First-principles data

Q: What does DFT (LDA) give for wurtzite ZnO alloyed with Li and Ga at 16.7% and 16.7% of the cation sites, respectively (zero external stress, random alloy modelled by one Zn<sub>32</sub>Li<sub>8</sub>Ga<sub>8</sub>O<sub>48</sub> SQS) (remark: the same calculation in r2SCAN+rVV10 missed its lab check)?
A: The basal-plane high-frequency permittivity ε<sub>∞</sub>,11, 3 ∥ c is 4.53 and the optical dielectric constant along the c-axis is 4.64.

Q: What does DFT-PBEsol give for w-ZnO:Ca with Ca at 25% of cation sites ((0001) layer biaxially strained by -2%, one Zn<sub>36</sub>Ca<sub>12</sub>O<sub>48</sub> quasirandom cell, no configurational averaging) (remark: the same calculation in r2SCAN+rVV10 missed its lab check)?
A: The basal-plane high-frequency permittivity ε<sub>∞</sub>,11, 3 ∥ c is 4.36 and the optical dielectric constant along the c-axis is 4.46.

Task: estimate the DFT-r2SCAN result for wurtzite GaN alloyed with Ca and Si at 16.7% and 16.7% of the cation sites, respectively ((0001) layer biaxially strained by 0%, one Ga<sub>32</sub>Ca<sub>8</sub>Si<sub>8</sub>N<sub>48</sub> quasirandom cell, no configurational averaging) (remark: the same calculation in r2SCAN+rVV10 missed its lab check).
Answer: basal-plane high-frequency permittivity ε<sub>∞</sub>,11, 3 ∥ c 5.32 and optical dielectric constant along the c-axis 5.41